DFT results

With HSE06, we obtain for a defect pair of a nitrogen atom occupying an oxygen lattice site and a fluorine atom occupying an oxygen lattice site in alpha-aluminium oxide in R-3c (charge +1, spin 1/2, about C1 symmetry, nucleus: Al with 5 O at 1.87 to 1.99 Å and 1 N at 1.93 Å, 1.93 Å from the atom with the most spin) a quadrupole coupling eQVzz/h of ²⁷Al of -3.49 MHz, a field-gradient asymmetry η of 0.70, a net spin on the atom (in its Voronoi cell) of 0.005 electrons, a net s spin on the atom (in its PAW sphere) of -0.002 electrons, a net p spin on the atom (in its PAW sphere) of -0.001 electrons and a net d spin on the atom (in its PAW sphere) of 0.002 electrons.
With HSE06, we obtain for a defect pair of the nitrogen vacancy and a zirconium atom occupying an aluminum lattice site in aluminium nitride (AlN) (charge -1, spin 1/2, about Cs symmetry, nucleus: Al with 3 N at 1.91 to 1.95 Å, 2.75 Å from the atom with the most spin) a quadrupole coupling eQVzz/h of ²⁷Al of -8.00 MHz, a field-gradient asymmetry η of 0.63, a net spin on the atom (in its Voronoi cell) of 0.059 electrons, a net s spin on the atom (in its PAW sphere) of -0.005 electrons and a net d spin on the atom (in its PAW sphere) of 0.008 electrons.